DFT results

Calculations on a sheet of TiMnS4 (space group P2/m) (1 layer) with rVV10 yield a density of electronic states g(E) within roughly 0.2 eV on either side of the Fermi level of 0.208 states/eV per atom, a spin polarization around the Fermi energy of -50.98 % and a largest local spin magnetic moment μ_spin of 2.713 Bohr magnetons.
With LDA, we obtain for the (10-10) surface of CaVGe3 (space group P63/mmc) (10.6 Å film) a density of electronic states g(E) within roughly 0.2 eV on either side of the Fermi level of 0.370 states/eV per atom.